DFT results

When an In atom (bonded to 6 O; 3.76 Å from the defect) at an O vacancy holding two H (charge +2; as one H on metal and a hydroxyl; the missing O was bonded to 4 In; nearest metals In at 2.1 Å, In at 2.1 Å, In at 2.4 Å, In at 2.6 Å and In at 3.5 Å) in amorphous In2O3 is calculated with DFT (r2SCAN) (remark: not checked against measurements; a learned potential made the glass; without the cell's charged background, about 0.2 eV higher per unit of positive charge; with the core hole its sign may differ), the initial-state In 1s binding energy relative to the average for indium in the defect-free film is 0.21 eV and the initial-state In 1s core-level binding energy shift relative to the same atom in the defect-free structure is 0.14 eV.